First-principles data

| formula | system | functional | remark | result |
|---|---|---|---|---|
| gaseous SiH2(OEt)⁻ | singlet, anion of: ethoxodihydridosilicon | ωB97X-D3(BJ) | - | ZPE 2.297 eV |
| gaseous TeH(CF3)⁺ | doublet, cation of: hydrido(trifluoromethyl)tellurium | ωB97X-D3(BJ) | - | ZPE 0.562 eV; lowest harmonic vibrational wavenumber 124 cm-1; highest ν_harm 2196 cm-1 |
| gaseous GeF2I2 | name: difluorodiiodogermane | ωB97X-D3(BJ) | - | ZPE 0.176 eV; lowest harmonic vibrational wavenumber 70 cm-1; highest ν_harm 741 cm-1 |
| gaseous TaCl3I⁺ | singlet, cation of: trichloroiodotantalum | ωB97X-D3(BJ) | - | ZPE 0.139 eV; lowest harmonic vibrational wavenumber 94 cm-1; highest ν_harm 476 cm-1 |
| gaseous B(NMe2)⁺ | doublet, cation of: (dimethylamido)boron | ωB97X-D3(BJ) | - | ZPE 2.310 eV |
| gaseous InH3(PH3) | name: trihydrido(phosphine)indium | ωB97X-D3(BJ) | - | ZPE 1.220 eV; lowest harmonic vibrational wavenumber 96 cm-1; highest ν_harm 2519 cm-1 |
| gaseous MoH2F⁺ | quintet, rearranged, cation of: fluorodihydridomolybdenum | ωB97X-D3(BJ) | - | ZPE 0.435 eV |
| gaseous Al(NEt2)2 | name: bis(diethylamido)aluminium | ωB97X-D3(BJ) | - | ZPE 7.625 eV |
| gaseous SiMe3(vinyl)⁺ | doublet, cation of: vinyltrimethylsilane | ωB97X-D3(BJ) | - | ZPE 4.120 eV |
| gaseous ZnMeI | name: iodo(methyl)zinc | ωB97X-D3(BJ) | - | ZPE 0.991 eV; lowest harmonic vibrational wavenumber 106 cm-1; highest ν_harm 3152 cm-1 |
| gaseous TiCpMe⁻ | quartet, anion of: (cyclopentadienyl)(methyl)titanium | ωB97X-D3(BJ) | a ground state's spin is unsure; more diffuse functions might bind the anion more | ZPE 3.126 eV |
| gaseous AlMe2(SH)⁺ | doublet, cation of: dimethyl(sulfanyl)aluminium | ωB97X-D3(BJ) | - | ZPE 2.180 eV |
| gaseous GeF(OH) | name: fluoro(hydroxo)germanium | ωB97X-D3(BJ) | - | ZPE 0.422 eV |
| gaseous OsMe3⁻ | singlet, anion of: trimethylosmium | ωB97X-D3(BJ) | - | ZPE 2.824 eV |
| gaseous ZrF2(OH)⁻ | singlet, anion of: difluoro(hydroxo)zirconium | ωB97X-D3(BJ) | - | ZPE 0.400 eV; lowest harmonic vibrational wavenumber 80 cm-1; highest ν_harm 3776 cm-1 |
| gaseous ZrCl4(PMe3)⁺ | doublet, cation of: tetrachloro(trimethylphosphine)zirconium | ωB97X-D3(BJ) | - | ZPE 3.254 eV |
| gaseous RhH(PF3)4 | name: hydridotetrakis(trifluorophosphine)rhodium | ωB97X-D3(BJ) | - | ZPE 1.394 eV |
| gaseous CoH(CO)3⁺ | doublet, cation of: tricarbonylhydridocobalt | ωB97X-D3(BJ) | - | ZPE 0.885 eV; lowest harmonic vibrational wavenumber 85 cm-1; highest ν_harm 2332 cm-1 |
| gaseous AlCpH⁺ | singlet, cation of: (cyclopentadienyl)hydridoaluminium | ωB97X-D3(BJ) | - | ZPE 2.516 eV |
| gaseous Sc(SiMe3)Cl2 | name: dichloro(trimethylsilyl)scandium | ωB97X-D3(BJ) | - | ZPE 3.100 eV |
| gaseous BMe2(SMe)⁺ | doublet, cation of: (methanethiolato)dimethylborane | ωB97X-D3(BJ) | - | ZPE 3.129 eV |
| gaseous EtCHO | name: propanal | ωB97X-D3(BJ) | - | ZPE 2.315 eV |
| gaseous ZrCp(OH)⁻ | quartet, anion of: (cyclopentadienyl)(hydroxo)zirconium | ωB97X-D3(BJ) | a ground state's spin is unsure | ZPE 2.553 eV |
| gaseous GaH2(NMe2)⁺ | doublet, cation of: (dimethylamido)dihydridogallium | ωB97X-D3(BJ) | - | ZPE 2.576 eV |